{"compound": "MgZn", "space_group": "Pmmn", "system": "(100) surface, 9.3 Å film", "method": "PBEsol", "remark": "doubtful", "density of electronic states g(E) within roughly 0.2 eV on either side of the Fermi level [states/eV per atom]": 0.264}
{"compound": "elemental silicon (Si)", "space_group": "No. 141", "system": "neutral lattice vacancy (V(Si)), referenced to the elemental phases, 32 atoms per supercell, biaxial ε∥ = -0.8% in (001)", "measured": "Si (Fd-3m): vacancy formation energy 3.6 eV (error 0.2 eV)", "method": "GFN1-xTB (tight binding)", "ΔEf [eV]": 1.7}